Simulation summary

Formula & Space group & System & Functional & Remark & Result \\
\hline
single Au atom on freestanding pristine monolayer TiS$_2$ in the 1T phase & - & - & HSE06+rVV10 on r2SCAN+rVV10 geometries & the same calculation in r2SCAN+rVV10 missed its lab check & E$_{ads}$ at the most favorable site, referenced to the isolated atom, positive for binding 1.49 eV; ΔE$_{TS}$ for atom permeation, referenced to the gas-phase atom 0.29 eV \\
one Ru atom on free-standing monolayer 1H-MoS2 with Re in place of one Mo & - & - & HSE06+rVV10 on r2SCAN+rVV10 geometries & the same calculation in r2SCAN+rVV10 missed its lab check & E$_{ads}$ at the most favorable site, referenced to the isolated atom, positive for binding 3.06 eV; ΔE$_{TS}$ for atom permeation, referenced to the gas-phase atom -0.37 eV; lowest-energy-site energy with respect to an adatom on the pristine monolayer -0.57 eV; energy relative to an adatom on the pristine sheet at the transition state for passing through 2.12 eV \\
isolated lead atom on a free-standing hexagonal BN monolayer with a single boron vacancy & - & - & HSE06+rVV10 on r2SCAN+rVV10 geometries & the same calculation in r2SCAN+rVV10 missed its lab check & E$_{ads}$ at the most favorable site, referenced to the isolated atom, positive for binding 6.42 eV; ΔE$_{TS}$ for atom permeation, referenced to the gas-phase atom -1.95 eV; lowest-energy-site energy with respect to an adatom on the pristine monolayer -5.92 eV; energy relative to an adatom on the pristine sheet at the transition state for passing through -1.44 eV \\
Br/h-BN (one atom on a free-standing monolayer with a single N vacancy) & - & the relaxed defect's two sides differ, and one is called the upper & rev-vdW-DF2 on r2SCAN+rVV10 geometries & barely checked against measurements & binding energy E$_b$ at the lowest-energy site (with respect to the isolated atom, positive for binding) 3.97 eV; energy relative to ½ Br2 (at its deepest site) -2.73 eV; energy relative to an adatom on the pristine sheet (at its deepest site) -3.38 eV \\
one Au atom on free-standing monolayer 1H-MoS2 with Re in place of one Mo & - & - & HSE06+rVV10 on r2SCAN+rVV10 geometries & the same calculation in r2SCAN+rVV10 missed its lab check & E$_{ads}$ at the most favorable site, referenced to the isolated atom, positive for binding 1.10 eV; ΔE$_{TS}$ for atom permeation, referenced to the gas-phase atom 3.62 eV; lowest-energy-site energy with respect to an adatom on the pristine monolayer -0.30 eV; energy relative to an adatom on the pristine sheet at the transition state for passing through 4.42 eV \\
one gallium atom on free-standing monolayer 1H-WSe$_2$ with a vacancy of one tungsten and all its six selenium neighbours & - & - & HSE06+rVV10 on r2SCAN+rVV10 geometries & the same calculation in r2SCAN+rVV10 missed its lab check; the empty opening is metastable & E$_{ads}$ at the most favorable site, referenced to the isolated atom, positive for binding 5.63 eV; lowest-energy-site energy with respect to an adatom on the pristine monolayer -4.73 eV \\
one N atom on free-standing pristine monolayer 1H-WS2 & - & - & rev-vdW-DF2 on r2SCAN+rVV10 geometries & barely checked against measurements; a lower state that displaces an atom of the sheet isn't counted & binding energy E$_b$ at the lowest-energy site (with respect to the isolated atom, positive for binding) 1.50 eV; energy relative to ½ N2 (at its deepest site) 3.61 eV \\
one V atom on free-standing monolayer h-BN with a four-atom hole (one N and its three neighbours) whose 6 rim atoms each carry one H & - & - & HSE06+rVV10 on r2SCAN+rVV10 geometries & the same calculation in r2SCAN+rVV10 missed its lab check & E$_{ads}$ at the most favorable site, referenced to the isolated atom, positive for binding 0.59 eV; ΔE$_{TS}$ for atom permeation, referenced to the gas-phase atom 0.44 eV; lowest-energy-site energy with respect to an adatom on the pristine monolayer -0.04 eV; energy relative to an adatom on the pristine sheet at the transition state for passing through 0.99 eV \\
1H-MoTe$_2$ monolayer, free-standing, with one top-side Te point vacancy and one Rh atom & - & - & r2SCAN+rVV10 & this method missed its lab check & E$_{ads}$ at the most favorable site, referenced to the isolated atom, positive for binding 5.32 eV; ΔE$_{TS}$ for atom permeation, referenced to the gas-phase atom -2.70 eV; lowest-energy-site energy with respect to bulk rhodium 0.47 eV; saddle-point energy for Rh permeation through the sheet, relative to bulk Rh 3.09 eV; lowest-energy-site energy with respect to an adatom on the pristine monolayer -2.25 eV; energy relative to an adatom on the pristine sheet at the transition state for passing through 0.37 eV \\
lone ruthenium adatom on suspended monolayer 1H-WSe$_2$ with a tungsten monovacancy & - & - & rev-vdW-DF2 on r2SCAN+rVV10 geometries & the same calculation in r2SCAN+rVV10 missed its lab check & E$_{ads}$ at the most favorable site, referenced to the isolated atom, positive for binding 10.42 eV; lowest-energy-site energy with respect to an adatom on the pristine monolayer -7.91 eV \\
lone indium atom on a free-standing one-layer 1T-HfS$_2$ membrane with two S vacancies, one in each face and as near each other as possible & - & - & RPBE on r2SCAN+rVV10 geometries & the same calculation in r2SCAN+rVV10 missed its lab check & E$_{ads}$ at the most favorable site, referenced to the isolated atom, positive for binding 1.81 eV; ΔE$_{TS}$ for atom permeation, referenced to the gas-phase atom 0.31 eV; lowest-energy-site energy with respect to an adatom on the pristine monolayer -0.05 eV; energy relative to an adatom on the pristine sheet at the transition state for passing through 2.08 eV \\
lone rhenium adatom on suspended monolayer 1H-MoSe$_2$ with a molybdenum monovacancy & - & - & HSE06+rVV10 on r2SCAN+rVV10 geometries & the same calculation in r2SCAN+rVV10 missed its lab check; a second code binds it more weakly & E$_{ads}$ at the most favorable site, referenced to the isolated atom, positive for binding 12.40 eV \\
one Cu atom on free-standing monolayer h-BN with a 21.8° tilt boundary of pentagons and heptagons, with B-B bonds & - & - & HSE06+rVV10 on r2SCAN+rVV10 geometries & the same calculation in r2SCAN+rVV10 missed its lab check & E$_{ads}$ at the most favorable site, referenced to the isolated atom, positive for binding 0.80 eV; ΔE$_{TS}$ for atom permeation, referenced to the gas-phase atom 2.89 eV; lowest-energy-site energy with respect to an adatom on the pristine monolayer -0.54 eV; energy relative to an adatom on the pristine sheet at the transition state for passing through 3.15 eV \\
one Al atom on free-standing graphene with a single C vacancy under 4% biaxial tensile strain & - & - & rev-vdW-DF2 on r2SCAN+rVV10 geometries & the same calculation in r2SCAN+rVV10 missed its lab check & E$_{ads}$ at the most favorable site, referenced to the isolated atom, positive for binding 6.81 eV; ΔE$_{TS}$ for atom permeation, referenced to the gas-phase atom -6.71 eV; lowest-energy-site energy with respect to an adatom on the pristine monolayer -5.35 eV; energy relative to an adatom on the pristine sheet at the transition state for passing through -5.26 eV \\
Ag adatom on a free-standing 1T-TiS$_2$ monolayer containing a single top-layer S vacancy & - & - & r2SCAN+rVV10 & this method missed its lab check & E$_{ads}$ at the most favorable site, referenced to the isolated atom, positive for binding 2.33 eV; ΔE$_{TS}$ for atom permeation, referenced to the gas-phase atom -0.07 eV; lowest-energy-site energy with respect to bulk silver 0.83 eV; saddle-point energy for Ag permeation through the sheet, relative to bulk Ag 3.09 eV; lowest-energy-site energy with respect to an adatom on the pristine monolayer -0.18 eV; energy relative to an adatom on the pristine sheet at the transition state for passing through 2.09 eV \\
Cu & Fm$\bar{3}$m, No. 225 & substitutional F-S pair (both on Cu sites), supercell size: 108 sites & PBEsol on rescaled r2SCAN geometries & the same calculation in r2SCAN missed its lab check on indium's pairs in Cu and Ag; the two sharing one site, which wasn't tried, may be lower & binding energy of the lowest-energy configuration found (positive = attractive) 0.424 eV \\